DFT results

According to r2SCAN, orthorhombic Pd-Au-Cd compound Pd3Au2Cd [Cmmm] has a phonon-limited resistivity at 300 K along the best direction in r2SCAN of 2.69 μΩ cm, a ratio of the highest to the lowest resistivity by direction in r2SCAN of 1.52, a phonon-limited resistivity at 77 K by Ziman's formula in r2SCAN of 0.59 μΩ cm, a rise of the phonon-limited resistivity with temperature at 300 K in r2SCAN of 0.349 % per K, a Drude lifetime of the electrons at 300 K of 51.6 fs and a plasma energy in r2SCAN of 5.53 eV.
According to r2SCAN, tetragonal neodymium platinum boride NdPt3B [P4mm] has a phonon-limited resistivity at 300 K along the best direction in r2SCAN of 7.92 μΩ cm, a ratio of the highest to the lowest resistivity by direction in r2SCAN of 1.09, a phonon-limited resistivity at 77 K by Ziman's formula in r2SCAN of 1.44 μΩ cm, a rise of the phonon-limited resistivity with temperature at 300 K in r2SCAN of 0.380 % per K, a Drude lifetime of the electrons at 300 K of 40.4 fs and a plasma energy in r2SCAN of 3.81 eV.
According to r2SCAN, tetragonal Pd-Au-Cd compound Pd2AuCd [P4/mmm] has a phonon-limited resistivity at 300 K along the best direction in r2SCAN of 2.08 μΩ cm, a ratio of the highest to the lowest resistivity by direction in r2SCAN of 1.49, a phonon-limited resistivity at 77 K by Ziman's formula in r2SCAN of 0.51 μΩ cm, a rise of the phonon-limited resistivity with temperature at 300 K in r2SCAN of 0.349 % per K, a Drude lifetime of the electrons at 300 K of 46.3 fs and a plasma energy in r2SCAN of 6.29 eV.
At the r2SCAN level, Ni3Be2Si4 [Imm2] shows a phonon-limited resistivity at 300 K along the best direction in r2SCAN of 12.22 μΩ cm, a ratio of the highest to the lowest resistivity by direction in r2SCAN of 1.47, a phonon-limited resistivity at 77 K by Ziman's formula in r2SCAN of 1.72 μΩ cm, a rise of the phonon-limited resistivity with temperature at 300 K in r2SCAN of 0.400 % per K, a Drude lifetime of the electrons at 300 K in r2SCAN of 7.0 fs and a plasma energy in r2SCAN of 6.92 eV.
According to r2SCAN, orthorhombic scandium zirconium nitride ScZr2N3 [Immm] has a phonon-limited resistivity at 300 K along the best direction in r2SCAN of 11.63 μΩ cm.
At the r2SCAN level, Sc2PdAg [Fm-3m] shows a phonon-limited resistivity at 300 K along the best direction in r2SCAN of 18.41 μΩ cm, a ratio of the highest to the lowest resistivity by direction in r2SCAN of 1.00, a phonon-limited resistivity at 77 K by Ziman's formula in r2SCAN of 3.76 μΩ cm, a rise of the phonon-limited resistivity with temperature at 300 K in r2SCAN of 0.347 % per K, a Drude lifetime of the electrons at 300 K in r2SCAN of 8.1 fs and a plasma energy in r2SCAN of 5.74 eV.
At the r2SCAN level, Li6SnGe [P4/mmm] shows a phonon-limited resistivity at 300 K along the best direction in r2SCAN of 15.80 μΩ cm, a ratio of the highest to the lowest resistivity by direction in r2SCAN of 1.34, a phonon-limited resistivity at 77 K by Ziman's formula in r2SCAN of 2.64 μΩ cm, a rise of the phonon-limited resistivity with temperature at 300 K in r2SCAN of 0.382 % per K, a Drude lifetime of the electrons at 300 K in r2SCAN of 9.5 fs and a plasma energy in r2SCAN of 5.47 eV.
According to r2SCAN, rhombohedral ZrTi2B4C [R-3m] has a phonon-limited resistivity at 300 K along the best direction in r2SCAN of 6.24 μΩ cm, a ratio of the highest to the lowest resistivity by direction in r2SCAN of 1.13, a phonon-limited resistivity at 77 K by Ziman's formula in r2SCAN of 0.23 μΩ cm, a rise of the phonon-limited resistivity with temperature at 300 K in r2SCAN of 0.540 % per K, a Drude lifetime of the electrons at 300 K of 51.0 fs and a plasma energy in r2SCAN of 3.85 eV.
According to r2SCAN, Cu5Zn4Al [R-3m] has a phonon-limited resistivity at 300 K along the best direction in r2SCAN of 4.22 μΩ cm, a ratio of the highest to the lowest resistivity by direction in r2SCAN of 1.10, a phonon-limited resistivity at 77 K by Ziman's formula in r2SCAN of 0.79 μΩ cm, a rise of the phonon-limited resistivity with temperature at 300 K in r2SCAN of 0.355 % per K, a Drude lifetime of the electrons at 300 K in r2SCAN of 13.4 fs and a plasma energy in r2SCAN of 9.15 eV.
At the r2SCAN level, hexagonal titanium beryllium silicide TiBeSi [P63/mmc] shows a phonon-limited resistivity at 300 K along the best direction in r2SCAN of 10.64 μΩ cm, a ratio of the highest to the lowest resistivity by direction in r2SCAN of 1.42, a phonon-limited resistivity at 77 K by Ziman's formula of 0.98 μΩ cm, a rise of the phonon-limited resistivity with temperature at 300 K in r2SCAN of 0.436 % per K, a Drude lifetime of the electrons at 300 K in r2SCAN of 32.5 fs and a plasma energy in r2SCAN of 3.37 eV.
At the r2SCAN level, orthorhombic calcium indium nitride Ca2InN [Cmcm] shows a phonon-limited resistivity at 300 K along the best direction in r2SCAN of 66.83 μΩ cm, a ratio of the highest to the lowest resistivity by direction in r2SCAN of 45.72, a phonon-limited resistivity at 77 K by Ziman's formula in r2SCAN of 23.45 μΩ cm, a rise of the phonon-limited resistivity with temperature at 300 K in r2SCAN of 0.344 % per K, a Drude lifetime of the electrons at 300 K in r2SCAN of 5.9 fs and a plasma energy in r2SCAN of 2.84 eV.
According to r2SCAN, orthorhombic scandium niobium boride ScNbB4 [Immm] has a phonon-limited resistivity at 300 K along the best direction in r2SCAN of 7.61 μΩ cm, a ratio of the highest to the lowest resistivity by direction in r2SCAN of 1.10, a phonon-limited resistivity at 77 K by Ziman's formula in r2SCAN of 0.41 μΩ cm, a rise of the phonon-limited resistivity with temperature at 300 K in r2SCAN of 0.511 % per K, a Drude lifetime of the electrons at 300 K in r2SCAN of 34.1 fs and a plasma energy in r2SCAN of 4.24 eV.
According to r2SCAN, hexagonal zirconium beryllium boride Zr3BeB5 [P-62m] has a phonon-limited resistivity at 300 K along the best direction in r2SCAN of 8.18 μΩ cm, a ratio of the highest to the lowest resistivity by direction in r2SCAN of 1.45, a phonon-limited resistivity at 77 K by Ziman's formula in r2SCAN of 0.49 μΩ cm, a rise of the phonon-limited resistivity with temperature at 300 K of 0.503 % per K, a Drude lifetime of the electrons at 300 K in r2SCAN of 23.7 fs and a plasma energy in r2SCAN of 4.76 eV.
At the r2SCAN level, Ti2NbB6 [R-3m] shows a phonon-limited resistivity at 300 K along the best direction in r2SCAN of 5.60 μΩ cm.
According to r2SCAN, V2B3 [Cmcm] has a phonon-limited resistivity at 300 K along the best direction in r2SCAN of 10.66 μΩ cm, a ratio of the highest to the lowest resistivity by direction in r2SCAN of 1.57, a phonon-limited resistivity at 77 K by Ziman's formula in r2SCAN of 0.48 μΩ cm, a rise of the phonon-limited resistivity with temperature at 300 K of 0.489 % per K, a Drude lifetime of the electrons at 300 K in r2SCAN of 17.8 fs and a plasma energy in r2SCAN of 4.60 eV.
According to r2SCAN, rhombohedral Hf3B2C2 [R-3m] has a phonon-limited resistivity at 300 K along the best direction in r2SCAN of 12.74 μΩ cm, a ratio of the highest to the lowest resistivity by direction in r2SCAN of 1.12, a phonon-limited resistivity at 77 K by Ziman's formula of 1.12 μΩ cm, a rise of the phonon-limited resistivity with temperature at 300 K in r2SCAN of 0.502 % per K, a Drude lifetime of the electrons at 300 K in r2SCAN of 20.0 fs and a plasma energy in r2SCAN of 4.23 eV.
At the r2SCAN level, CuBe3Al2 [P63/mmc] shows a phonon-limited resistivity at 300 K along the best direction in r2SCAN of 9.59 μΩ cm, a ratio of the highest to the lowest resistivity by direction in r2SCAN of 1.55, a phonon-limited resistivity at 77 K by Ziman's formula in r2SCAN of 0.84 μΩ cm, a rise of the phonon-limited resistivity with temperature at 300 K in r2SCAN of 0.465 % per K, a Drude lifetime of the electrons at 300 K in r2SCAN of 13.5 fs and a plasma energy in r2SCAN of 5.37 eV.
According to r2SCAN, cubic Li-Ni-Al compound LiNiAl2 [Fm-3m] has a phonon-limited resistivity at 300 K along the best direction in r2SCAN of 4.90 μΩ cm, a ratio of the highest to the lowest resistivity by direction in r2SCAN of 1.00, a phonon-limited resistivity at 77 K by Ziman's formula in r2SCAN of 0.43 μΩ cm, a rise of the phonon-limited resistivity with temperature at 300 K in r2SCAN of 0.414 % per K, a Drude lifetime of the electrons at 300 K in r2SCAN of 20.7 fs and a plasma energy in r2SCAN of 6.94 eV.
According to r2SCAN, CaMg2 [Fd-3m] has a phonon-limited resistivity at 300 K along the best direction in r2SCAN of 9.32 μΩ cm, a ratio of the highest to the lowest resistivity by direction in r2SCAN of 1.00, a phonon-limited resistivity at 77 K by Ziman's formula in r2SCAN of 1.31 μΩ cm, a rise of the phonon-limited resistivity with temperature at 300 K in r2SCAN of 0.367 % per K, a Drude lifetime of the electrons at 300 K in r2SCAN of 18.8 fs and a plasma energy in r2SCAN of 5.28 eV.
At the r2SCAN level, trigonal Hf3TiB2C3 [P3m1] shows a phonon-limited resistivity at 300 K along the best direction in r2SCAN of 19.03 μΩ cm, a ratio of the highest to the lowest resistivity by direction in r2SCAN of 1.15, a phonon-limited resistivity at 77 K by Ziman's formula in r2SCAN of 1.47 μΩ cm, a rise of the phonon-limited resistivity with temperature at 300 K of 0.508 % per K, a Drude lifetime of the electrons at 300 K in r2SCAN of 17.7 fs and a plasma energy in r2SCAN of 3.65 eV.
According to r2SCAN, rhombohedral Zr2BeBN [R3m] has a phonon-limited resistivity at 300 K along the best direction in r2SCAN of 11.96 μΩ cm, a ratio of the highest to the lowest resistivity by direction in r2SCAN of 1.29, a phonon-limited resistivity at 77 K by Ziman's formula of 0.73 μΩ cm, a rise of the phonon-limited resistivity with temperature at 300 K in r2SCAN of 0.488 % per K, a Drude lifetime of the electrons at 300 K in r2SCAN of 28.3 fs and a plasma energy in r2SCAN of 3.51 eV.
At the r2SCAN level, tetragonal actinium boride AcB4 [P4/mbm] shows a phonon-limited resistivity at 300 K along the best direction in r2SCAN of 13.95 μΩ cm, a ratio of the highest to the lowest resistivity by direction in r2SCAN of 2.07, a phonon-limited resistivity at 77 K by Ziman's formula of 1.65 μΩ cm, a rise of the phonon-limited resistivity with temperature at 300 K in r2SCAN of 0.527 % per K, a Drude lifetime of the electrons at 300 K in r2SCAN of 31.7 fs and a plasma energy in r2SCAN of 2.69 eV.
According to r2SCAN, hexagonal titanium beryllium carbide Ti2Be2C3 [P63/mmc] has a phonon-limited resistivity at 300 K along the best direction in r2SCAN of 26.28 μΩ cm.
According to r2SCAN, orthorhombic Ti4GeN2 [Cmcm] has a phonon-limited resistivity at 300 K along the best direction in r2SCAN of 27.24 μΩ cm.